Simulation summary

Within hybrid DFT (HSE06), tetragonal calcium titanium trioxide perovskite (uniaxially strained by +1.6% along [100]) is found to have a computed E<sub>g</sub> of 3.75 eV. In the lab, unstrained CaTiO3 (orthorhombic perovskite, Pnma) shows a band gap of 3.46 eV.

InVHf<sub>2</sub> (space group P4/mmm) was studied in MACE-MPA-0 (machine-learned potential), where its elastic stiffness c44 equals 70.13 GPa, its Poisson's ratio ν<sub>H</sub> in the Hill approximation equals 0.302, its v<sub>L</sub> (polycrystal) equals 4.114 km/s, its polycrystalline shear wave velocity equals 2.190 km/s and its Debye temperature Θ<sub>D</sub> from the average sound velocity equals 269.3 K.

Within DFT (r2SCAN), SnGe2STe2 (space group P-3m1) (at 3 GPa) is found to have a cell parameter a of 4.109 Å, a c-axis lattice parameter of 10.08 Å, a density of 6.211 g/cc, an average nearest-neighbour interatomic distance of 2.855 Å, a min. Sn–1NN distance of 3.088 Å and a maximum first-shell Sn–neighbour separation r<sub>max</sub> of 3.088 Å.

C<sub>12</sub>H<sub>12</sub>S<sub>4</sub> (space group P2<sub>1</sub>/c) was studied in r2SCANh, where its computed minimum direct band gap equals 2.272 eV.